DFT results

| crystal | case | method | remark | QTAIM charge on the reacting Zn atom at the transition state [e] | QTAIM charge on the reacting O atom at the transition state [e] |
|---|---|---|---|---|---|
| bare wurtzite ZnO(10-10) | reaction H2 → H* + H* (dissociative adsorption), 1.34 nm² cell | r2SCAN+rVV10 | charges from the smooth valence density | 1.20 | -1.21 |